DFT results

r2SCAN+rVV10 gives SrCuTaS$_{4}$ (#11) a NN Ta–S separation of 2.27 Å, a NN Cu–S separation of 2.30 Å and a NN Sr–S separation of 2.95 Å.
DFT (r2SCAN) gives Fe$_{2}$NiB (#62) a NN Ni–B separation of 2.00 Å and a NN Fe–B separation of 2.10 Å.
DFT (r2SCAN) predicts that NiRu4P3 (P63mc) has a NN Ni–P separation of 2.25 Å and a NN Ru–P separation of 2.26 Å.
r2SCAN+rVV10 predicts that Ti$_{4}$VTe$_{8}$ (#166) has a NN Ti–Te separation of 2.78 Å and a NN V–Te separation of 2.80 Å.
r2SCAN+U predicts that Cs3Hg2NiF9 (P-3m1) has a NN Ni–F separation of 2.04 Å, a NN Hg–F separation of 2.30 Å and a NN Cs–F separation of 3.13 Å.
r2SCAN+rVV10 gives In$_{2}$SnSe$_{5}$ (#1) a NN In–Se separation of 2.49 Å and a NN Sn–Se separation of 2.49 Å.
DFT (r2SCAN) predicts that Mn3Si2Se6 (P-31c) has a NN Si–Se separation of 2.28 Å and a NN Mn–Se separation of 2.70 Å.
DFT (r2SCAN) gives K$_{3}$Li$_{2}$NbF$_{9}$ (#164) a NN Li–F separation of 1.88 Å, a NN Nb–F separation of 1.98 Å and a NN K–F separation of 2.65 Å.
DFT (r2SCAN) predicts that Y$_{2}$IrPtGa$_{4}$ (#38) has a NN Ir–Ga separation of 2.59 Å, a distance between nearest gallium atoms of 2.60 Å, a NN Pt–Ga separation of 2.61 Å, a NN Y–Ir separation of 2.92 Å and a NN Y–Pt separation of 2.92 Å.
r2SCAN+rVV10 predicts that LaYTe$_{3}$ (#62) has a NN Y–Te separation of 3.10 Å and a NN La–Te separation of 3.19 Å.
DFT (r2SCAN) gives La$_{4}$Si$_{2}$Sb (#122) a NN La–Si separation of 3.05 Å and a NN La–Sb separation of 3.22 Å.
r2SCAN+rVV10 gives PdBiSb (#31) a NN Pd–Sb separation of 2.65 Å and a NN Pd–Bi separation of 2.75 Å.